First-principles data

| Crystal | System | Method | Remark | Excess energy per surface area (mean of both faces, relative to the crystal) [J/m²] | Energy relative to the bulk monoclinic (P21/c) phase [meV per cation] |
|---|---|---|---|---|---|
| isolated slab with 8 metal-atom layers built from bulk ferroelectric Pca21 Hf$_{0.5}$Zr$_{0.5}$O$_2$ in the (011) orientation | polar axis c, Hf and Zr in alternate planes, with 1 × (O²⁻ added on the positive face and O²⁻ taken off on the negative face) per 37 Å² cell | PBEsol on r2SCAN+rVV10 geometries | not checked against measurements; includes the effect of the field from its faces' net charge; it may have no barrier to the lower form; only metastable | 1.670 | 543.6 |